Compound; Space group; Theory; Remark; ΔE_f [eV/atom]
Ga₆As₃PSb₂; P1, no. 1; r²SCAN+D3(BJ); doubtful: it includes the strain energy of another functional's geometry; -0.35
SrCd; Pm3̄m, no. 221; DFT (PBEsol); -; -0.32